DFT (PBE) gives Hf2N (space group P42/mnm) (+3% uniaxial strain along [001]) an electronic density of states near the Fermi level (within about 0.2 eV) of 0.451 states/eV per atom, a strain energy per atom of 14.33 meV per atom and a uniaxial stress (tension positive) of 9.657 GPa.
DFT (PBE) predicts that CoCuIrTa (space group No. 47) (remark: doubtful) has an electronic density of states near the Fermi level (within about 0.2 eV) of 0.212 states/eV per atom.